ωB97M-V//ωB97X-D3(BJ) gives the gas-phase dissociative electron attachment e⁻ + Ru(allyl)I(CO)2 → Ru(allyl)(CO)2 + I⁻ (remark: not checked against measurements) a thermochemical threshold energy at 0 K of -0.88 eV.